{"formula": "Ir(C2H4)2(acac)/purge/O3/purge/H2/purge cycle for thermal ALD of Ir on Ir(111)", "case": "doses: 10 Pa for 2 s then 100 Pa for 10 s then 100 Pa for 10 s, with 5 s purges, acac: acetylacetonate", "xc": "a mean-field microkinetic model on rev-vdW-DF2 (worse than guessing on published processes)", "remark": "this model missed its lab check; the model has no sink for the precursor's carbon, so any that stays limits growth; self-limited growth", "net GPC (Ir, 200 °C) [atoms/nm²]": 2.0, "net GPC (Ir, 300 °C) [atoms/nm²]": 1.9}